Relaxed structures from a DFT study of Sn on Ga's site at the As core of the 30° Shockley partial in GaAs (F-43m)

They can include metastable forms and reference structures, such as a clean host or a free molecule. Learned potentials proposed many of the starting structures, and made any amorphous part.

The defect in the dipole's cell (As288Ga287Sn, charge -2, net moment 1 μB), relaxed in r2SCAN:
576
Lattice="21.4436 -19.6645 0.9696 20.3312 19.6645 -0.8532 0 0 16.0337" pbc="T T T"
As 12.495 9.403 -0.359
Ga 28.73 10.24 -0.284
As 17.201 6.133 -0.187
As 24.157 6.126 -0.153
Ga 19.519 6.943 -0.153
Ga 26.462 6.945 -0.205
As 19.493 9.396 -0.162
As 26.433 9.394 -0.207
Ga 14.829 10.213 -0.232
Ga 21.81 10.212 -0.154
As 14.852 12.675 -0.203
Ga 24.221 3.675 -0.101
As 21.811 12.664 -0.115
Ga 17.184 13.486 -0.128
Ga 24.124 13.485 -0.14
As 24.15 15.934 -0.06
As 17.241 15.941 -0.04
Ga 19.571 16.774 -0.009
Ga 12.984 -2.912 0.227
Ga 26.858 -2.858 0.234
As 29.295 -6.938 0.404
Ga 10.742 -6.303 0.428
As 10.758 -3.903 0.396
As 31.64 -3.584 0.395
Ga 31.622 -6.066 0.496
As 8.399 -6.995 0.605
Ga 6.121 -2.884 0.739
Ga 33.996 -2.805 0.864
As 6.236 -0.447 1.021
Ga 3.983 0.399 1.007
As 41.185 -0.426 1.117
Ga 38.909 0.414 1.17
As 4.234 2.859 1.242
As 34.156 -0.363 1.283
Ga 6.604 3.629 1.334
As 6.654 6.106 1.411
Ga 34.488 3.751 1.508
As 34.529 6.191 1.535
As 9.636 -0.66 1.581
Ga 8.995 6.917 1.566
Ga 11.329 10.252 1.618
As 11.432 2.782 1.697
As 32.188 2.998 1.676
As 13.693 6.124 1.72
Ga 29.911 7.001 1.671
As 29.899 9.436 1.691
Ga 13.741 3.659 1.792
Ga 27.679 3.683 1.85
As 27.625 6.138 1.791
Ga 16.018 6.942 1.802
As 16.002 9.401 1.785
As 22.97 9.395 1.845
Ga 18.326 10.213 1.84
Ga 25.28 10.216 1.807
As 25.277 12.665 1.844
As 18.443 2.859 1.9
As 25.383 2.857 1.908
Ga 20.75 3.674 1.913
As 20.687 6.127 1.859
Ga 22.998 6.944 1.852
As 18.338 12.669 1.879
Ga 20.659 13.487 1.899
As 23.22 -0.42 2.043
As 30.039 -0.407 1.953
Ga 11.794 0.34 1.995
Ga 18.599 0.408 2.036
Ga 25.518 0.404 2.006
As 20.699 15.942 1.986
Ga 23.017 16.774 1.968
As 16.317 -0.418 2.05
As 18.725 -16.787 2.217
Ga 21.042 -15.959 2.193
As 14.131 -3.709 2.243
As 21.046 -3.686 2.178
Ga 16.417 -2.871 2.178
Ga 23.356 -2.871 2.186
As 21.109 -13.503 2.261
Ga 16.501 -12.667 2.311
Ga 23.433 -12.688 2.279
As 16.506 -10.218 2.326
As 23.453 -10.23 2.296
Ga 18.815 -9.404 2.287
As 18.793 -6.953 2.26
As 25.77 -6.963 2.311
Ga 14.168 -6.158 2.313
Ga 21.103 -6.139 2.251
As 28.05 -3.68 2.283
Ga 9.596 -3 2.347
Ga 30.369 -2.82 2.32
Ga 11.892 -9.458 2.438
Ga 25.781 -9.423 2.351
As 11.886 -7.031 2.436
Ga 28.094 -6.137 2.381
Ga 32.165 0.658 2.377
As 30.452 -10.265 2.489
As 32.791 -6.934 2.536
Ga 7.25 -6.16 2.634
As 7.266 -3.718 2.705
Ga 35.133 -6.149 2.759
As 35.184 -3.691 2.847
Ga 37.54 -2.89 2.945
As 2.794 -0.425 2.979
Ga 0.523 0.417 3.04
As 37.775 -0.437 3.159
Sn 7.771 0.21 3.309
Ga 35.497 0.367 3.252
As 7.831 2.887 3.389
As 35.614 2.856 3.463
Ga 10.22 3.602 3.649
As 10.183 6.086 3.602
Ga 33.382 7 3.56
As 12.501 9.415 3.65
Ga 31.084 3.853 3.69
As 31.053 6.267 3.679
Ga 12.505 6.941 3.699
Ga 28.742 10.236 3.716
As 14.943 2.854 3.834
As 28.842 2.865 3.842
As 17.197 6.129 3.822
Ga 26.468 6.955 3.801
As 19.491 9.393 3.846
As 26.438 9.404 3.8
Ga 14.831 10.225 3.777
As 14.847 12.687 3.808
As 21.919 2.855 3.929
Ga 17.256 3.674 3.883
Ga 24.22 3.674 3.907
As 24.163 6.128 3.855
Ga 19.515 6.94 3.856
Ga 21.808 10.209 3.854
As 21.809 12.661 3.892
Ga 17.18 13.491 3.887
Ga 24.122 13.479 3.865
As 24.141 15.926 3.944
Ga 15.121 0.403 4.021
Ga 22.055 0.403 4.036
Ga 28.911 0.384 3.978
As 17.229 15.946 3.982
Ga 19.559 16.778 4.008
As 12.845 -0.44 4.078
As 19.762 -0.415 4.052
As 26.628 -0.421 4.053
As 22.184 -16.786 4.191
Ga 17.576 -15.963 4.238
Ga 24.524 -15.961 4.213
As 17.576 -3.686 4.193
As 24.532 -3.694 4.216
Ga 12.957 -2.893 4.235
Ga 19.875 -2.867 4.17
As 17.642 -13.504 4.3
As 24.591 -13.503 4.285
Ga 19.954 -12.685 4.271
As 19.97 -10.228 4.29
Ga 15.351 -9.404 4.339
Ga 22.287 -9.414 4.295
As 15.328 -6.957 4.317
As 22.269 -6.958 4.266
Ga 17.631 -6.137 4.263
Ga 24.589 -6.148 4.297
Ga 26.848 -2.866 4.251
Ga 26.934 -12.715 4.37
As 13.051 -10.231 4.431
As 26.959 -10.244 4.369
As 29.299 -6.939 4.411
Ga 10.712 -6.187 4.426
As 10.686 -3.752 4.393
As 31.655 -3.584 4.4
Ga 29.289 -9.416 4.468
Ga 31.627 -6.068 4.502
As 8.403 -6.99 4.604
Ga 6.111 -2.904 4.774
Ga 34.035 -2.845 4.858
Ga 32.249 0.653 4.861
Ga 3.897 0.427 5.011
As 6.095 -0.481 5.218
As 41.141 -0.421 5.151
Ga 38.858 0.412 5.213
As 4.234 2.873 5.244
As 34.368 -0.431 5.281
Ga 6.615 3.643 5.388
As 6.651 6.118 5.423
Ga 34.51 3.755 5.485
As 34.538 6.194 5.54
As 32.227 2.978 5.639
Ga 8.996 6.917 5.575
Ga 11.329 10.254 5.628
As 11.427 2.803 5.717
As 13.692 6.127 5.731
Ga 29.907 7.018 5.71
As 29.895 9.452 5.713
As 9.391 -0.536 5.809
Ga 13.738 3.663 5.808
Ga 27.672 3.69 5.828
As 27.622 6.146 5.799
Ga 16.017 6.943 5.811
As 16.003 9.401 5.791
Ga 18.328 10.211 5.848
Ga 25.277 10.212 5.816
As 30.239 -0.35 5.947
As 18.439 2.858 5.909
As 25.378 2.859 5.917
Ga 20.747 3.672 5.923
As 20.686 6.125 5.867
Ga 22.997 6.941 5.859
As 22.967 9.392 5.853
As 18.342 12.666 5.885
As 25.271 12.659 5.852
Ga 20.662 13.487 5.907
As 16.289 -0.415 6.045
Ga 18.58 0.407 6.034
Ga 25.483 0.405 6.042
As 20.705 15.941 5.991
Ga 23.02 16.78 5.975
As 23.196 -0.422 6.066
Ga 11.615 0.352 6.054
As 18.713 -16.788 6.229
Ga 21.033 -15.959 6.204
As 21.041 -3.687 6.191
Ga 16.4 -2.867 6.183
Ga 23.35 -2.873 6.197
As 21.106 -13.502 6.27
Ga 16.508 -12.663 6.317
Ga 23.431 -12.685 6.289
As 16.508 -10.215 6.336
As 23.456 -10.226 6.304
Ga 18.816 -9.403 6.297
As 18.791 -6.952 6.272
As 25.779 -6.955 6.317
Ga 14.159 -6.143 6.321
Ga 21.101 -6.14 6.262
As 14.111 -3.695 6.25
As 28.075 -3.661 6.287
Ga 30.399 -2.783 6.319
Ga 11.88 -9.42 6.439
Ga 25.785 -9.417 6.356
As 11.864 -6.983 6.424
Ga 28.106 -6.124 6.386
Ga 9.522 -2.889 6.404
As 30.453 -10.265 6.498
As 32.788 -6.933 6.548
Ga 7.248 -6.185 6.638
As 7.251 -3.756 6.721
Ga 35.128 -6.147 6.78
As 35.17 -3.688 6.883
Ga 37.521 -2.877 6.966
As 2.774 -0.419 7.002
Ga 0.516 0.421 7.055
As 37.694 -0.417 7.214
Ga 7.586 0.323 7.184
Ga 35.403 0.445 7.339
As 7.804 2.802 7.396
As 35.597 2.902 7.482
As 10.17 6.075 7.614
Ga 33.376 6.997 7.561
Ga 10.175 3.586 7.654
Ga 31.085 3.734 7.675
As 31.073 6.185 7.676
Ga 12.495 6.933 7.708
As 12.498 9.409 7.659
Ga 28.735 10.25 7.729
As 14.94 2.854 7.845
As 28.814 2.888 7.839
As 17.197 6.131 7.831
Ga 26.463 6.95 7.811
As 26.436 9.401 7.809
Ga 14.831 10.217 7.785
As 14.853 12.677 7.815
Ga 28.998 0.444 7.911
As 21.917 2.854 7.94
Ga 17.252 3.675 7.893
Ga 24.22 3.676 7.916
As 24.157 6.128 7.865
Ga 19.516 6.941 7.865
As 19.493 9.396 7.855
Ga 21.81 10.213 7.862
As 21.814 12.667 7.901
Ga 17.185 13.487 7.891
Ga 24.128 13.492 7.872
As 26.7 -0.409 8.028
Ga 15.099 0.399 8.024
As 17.241 15.942 7.981
As 24.157 15.943 7.951
Ga 19.571 16.774 8.015
As 12.821 -0.426 8.082
As 19.733 -0.416 8.061
Ga 22.029 0.401 8.051
As 22.183 -16.783 8.197
Ga 24.523 -15.959 8.219
As 17.561 -3.684 8.2
As 24.543 -3.688 8.22
Ga 12.932 -2.875 8.244
Ga 19.863 -2.868 8.178
Ga 17.578 -15.958 8.253
As 17.642 -13.5 8.309
As 24.591 -13.501 8.294
Ga 19.955 -12.683 8.282
As 19.974 -10.227 8.298
Ga 15.343 -9.404 8.346
Ga 22.291 -9.412 8.303
As 15.316 -6.955 8.324
As 22.276 -6.956 8.273
Ga 17.621 -6.136 8.271
Ga 24.596 -6.144 8.302
Ga 26.86 -2.858 8.251
Ga 26.931 -12.699 8.377
As 13.036 -10.222 8.431
As 26.956 -10.233 8.377
As 29.296 -6.937 8.42
Ga 10.705 -6.162 8.432
As 10.663 -3.732 8.407
As 31.641 -3.584 8.412
Ga 29.289 -9.413 8.475
Ga 31.623 -6.066 8.513
As 8.402 -6.984 8.616
Ga 6.135 -2.882 8.767
Ga 33.996 -2.805 8.882
Ga 3.965 0.418 8.999
As 6.219 -0.432 9.056
As 41.172 -0.427 9.165
Ga 38.9 0.414 9.204
As 4.235 2.874 9.248
As 34.157 -0.364 9.303
Ga 6.608 3.658 9.36
As 6.648 6.128 9.422
Ga 34.489 3.749 9.524
As 34.53 6.19 9.547
Ga 8.992 6.924 9.581
Ga 11.33 10.254 9.636
As 11.419 2.796 9.717
As 32.189 2.999 9.692
As 13.69 6.126 9.739
Ga 29.913 7.007 9.686
As 29.897 9.443 9.706
As 9.413 -0.543 9.83
Ga 13.726 3.662 9.813
As 27.626 6.141 9.806
Ga 16.015 6.943 9.82
As 16.003 9.402 9.802
Ga 25.277 10.213 9.823
As 18.434 2.857 9.917
As 25.385 2.859 9.924
Ga 20.744 3.67 9.931
Ga 27.68 3.686 9.865
As 20.683 6.124 9.876
Ga 22.995 6.941 9.869
As 22.967 9.393 9.862
Ga 18.328 10.215 9.857
As 18.343 12.671 9.896
As 25.271 12.66 9.859
Ga 20.665 13.491 9.916
As 30.04 -0.407 9.969
Ga 18.557 0.404 10.047
Ga 25.52 0.405 10.02
As 20.714 15.946 10.004
Ga 23.036 16.782 9.985
As 16.26 -0.414 10.06
As 23.223 -0.421 10.054
Ga 11.607 0.344 10.079
As 18.723 -16.787 10.236
Ga 21.04 -15.958 10.212
As 21.046 -3.687 10.191
Ga 16.388 -2.865 10.194
Ga 23.356 -2.873 10.201
As 21.109 -13.502 10.28
Ga 16.503 -12.667 10.326
Ga 23.432 -12.687 10.299
As 16.507 -10.218 10.339
As 23.454 -10.229 10.314
Ga 18.816 -9.405 10.302
As 18.793 -6.954 10.274
As 25.77 -6.96 10.327
Ga 14.151 -6.139 10.329
Ga 21.104 -6.14 10.266
As 14.095 -3.691 10.256
As 28.051 -3.679 10.299
Ga 30.37 -2.82 10.337
Ga 11.874 -9.408 10.445
Ga 25.78 -9.418 10.366
As 11.851 -6.964 10.437
Ga 28.095 -6.137 10.397
Ga 9.525 -2.86 10.435
Ga 32.164 0.659 10.395
As 30.453 -10.26 10.507
As 32.792 -6.933 10.554
Ga 7.245 -6.183 10.643
As 7.26 -3.753 10.719
Ga 35.133 -6.149 10.778
As 35.185 -3.691 10.866
Ga 37.541 -2.891 10.965
As 2.837 -0.418 11.009
Ga 0.554 0.416 11.071
Ga 7.564 0.369 11.053
As 37.769 -0.438 11.188
Ga 35.493 0.367 11.275
As 7.787 2.827 11.377
As 35.614 2.856 11.48
Ga 10.162 3.587 11.64
As 10.168 6.076 11.62
Ga 33.38 7.004 11.564
Ga 31.084 3.855 11.706
As 31.052 6.269 11.694
Ga 12.494 6.931 11.716
As 12.497 9.408 11.668
Ga 28.742 10.23 11.735
As 17.194 6.126 11.839
Ga 26.467 6.954 11.817
As 26.436 9.403 11.816
Ga 14.828 10.222 11.794
As 14.848 12.685 11.825
As 14.934 2.849 11.851
As 21.919 2.854 11.944
As 28.842 2.866 11.857
Ga 17.25 3.67 11.902
Ga 24.22 3.673 11.922
As 24.162 6.127 11.87
Ga 19.513 6.94 11.873
As 19.493 9.395 11.862
Ga 21.81 10.213 11.871
As 21.818 12.667 11.909
Ga 17.181 13.49 11.903
Ga 24.133 13.49 11.882
As 19.762 -0.417 12.047
Ga 22.056 0.401 12.042
Ga 28.911 0.384 11.993
As 17.235 15.946 11.999
As 24.171 15.943 11.963
Ga 19.567 16.777 12.024
As 12.793 -0.444 12.112
As 26.628 -0.421 12.068
Ga 15.084 0.397 12.056
As 22.188 -16.785 12.207
Ga 24.527 -15.964 12.226
As 17.573 -3.688 12.196
As 24.533 -3.694 12.231
Ga 19.873 -2.868 12.18
Ga 17.577 -15.963 12.256
As 17.643 -13.505 12.316
As 24.593 -13.505 12.304
Ga 19.955 -12.685 12.29
As 19.971 -10.228 12.306
Ga 15.35 -9.404 12.349
Ga 22.288 -9.414 12.313
As 15.326 -6.959 12.321
As 22.27 -6.959 12.282
Ga 17.629 -6.138 12.273
Ga 24.59 -6.148 12.314
Ga 12.939 -2.889 12.271
Ga 26.848 -2.866 12.267
Ga 26.931 -12.7 12.382
As 13.047 -10.225 12.422
As 26.956 -10.233 12.385
As 29.299 -6.936 12.429
As 10.653 -3.712 12.437
As 31.655 -3.583 12.417
Ga 29.289 -9.413 12.485
Ga 10.693 -6.158 12.46
Ga 31.627 -6.067 12.52
As 8.397 -6.997 12.622
Ga 6.16 -2.906 12.766
Ga 34.033 -2.844 12.875
Ga 32.244 0.655 12.878
As 6.32 -0.448 12.989
Ga 4.04 0.411 13.014
As 41.157 -0.423 13.17
Ga 38.869 0.414 13.233
As 34.361 -0.43 13.301
As 4.248 2.871 13.257
Ga 6.608 3.669 13.359
As 6.65 6.134 13.43
Ga 34.509 3.757 13.499
As 34.536 6.196 13.547
Ga 8.994 6.921 13.591
Ga 11.329 10.254 13.645
As 11.399 2.79 13.72
As 32.225 2.979 13.655
As 13.684 6.115 13.748
Ga 29.906 7.013 13.727
As 29.894 9.446 13.732
Ga 13.727 3.648 13.821
Ga 27.671 3.688 13.844
As 27.62 6.143 13.815
Ga 16.012 6.937 13.828
As 16.001 9.397 13.808
Ga 25.275 10.205 13.833
As 18.444 2.857 13.923
As 25.377 2.858 13.933
Ga 20.75 3.672 13.938
As 20.686 6.125 13.883
Ga 22.997 6.939 13.874
As 22.965 9.39 13.87
Ga 18.327 10.21 13.864
As 18.344 12.665 13.901
As 25.265 12.651 13.873
Ga 20.666 13.488 13.922
As 16.329 -0.423 14.036
As 30.235 -0.349 13.964
Ga 18.608 0.406 14.036
As 20.715 15.943 14.006
Ga 23.035 16.779 13.99
As 23.196 -0.423 14.076
Ga 11.651 0.361 14.127
Ga 25.482 0.404 14.056
As 18.718 -16.786 14.247
Ga 21.04 -15.961 14.222
As 21.042 -3.688 14.201
Ga 16.415 -2.874 14.194
Ga 23.351 -2.874 14.212
As 21.108 -13.503 14.288
Ga 16.507 -12.664 14.331
Ga 23.433 -12.687 14.307
As 16.507 -10.216 14.347
As 23.456 -10.228 14.323
Ga 18.816 -9.404 14.311
As 18.791 -6.953 14.283
As 25.778 -6.955 14.336
Ga 14.168 -6.162 14.332
Ga 21.101 -6.14 14.276
As 14.13 -3.715 14.254
As 28.073 -3.66 14.304
Ga 30.397 -2.782 14.336
Ga 11.886 -9.448 14.44
Ga 25.784 -9.417 14.376
As 11.877 -7.018 14.417
Ga 28.105 -6.123 14.404
As 30.453 -10.262 14.516
Ga 9.548 -3.036 14.526
As 32.789 -6.933 14.565
Ga 7.241 -6.206 14.654
As 7.24 -3.778 14.742
Ga 35.128 -6.147 14.796
As 35.17 -3.688 14.899
Ga 37.521 -2.877 14.98
As 9.591 -0.651 15.021
As 2.854 -0.422 14.994
Ga 0.575 0.416 15.051
Ga 7.38 0.369 15.065
As 37.692 -0.417 15.225
Ga 35.401 0.448 15.353
As 7.779 2.81 15.372
As 35.596 2.907 15.498
As 10.164 6.063 15.63
Ga 33.379 6.985 15.575
Ga 10.169 3.57 15.666
Ga 31.084 3.732 15.693
As 31.073 6.182 15.693
Ga 12.491 6.925 15.725
Ga 28.994 0.443 15.929
As 14.953 2.85 15.857
As 28.812 2.887 15.856
Ga 17.261 3.679 15.907
As 26.695 -0.41 16.046
Ga 15.22 0.404 16.034
As 21.92 2.853 15.955
As 12.978 -0.452 16.064
As 19.748 -0.417 16.073
Ga 22.039 0.4 16.066
As 22.195 -16.786 16.213
Ga 24.534 -15.969 16.236
As 17.574 -3.689 16.212
As 24.54 -3.687 16.237
Ga 19.873 -2.869 16.193
Ga 17.578 -15.957 16.269
As 17.64 -13.499 16.326
As 24.595 -13.509 16.311
Ga 19.954 -12.683 16.298
As 19.972 -10.226 16.314
Ga 22.289 -9.411 16.32
As 15.325 -6.966 16.337
As 22.273 -6.955 16.29
Ga 17.627 -6.141 16.285
Ga 24.594 -6.144 16.321
Ga 26.934 -12.71 16.397
As 13.041 -10.238 16.44
As 26.957 -10.24 16.396
Ga 15.346 -9.414 16.361
Ga 29.288 -9.414 16.493
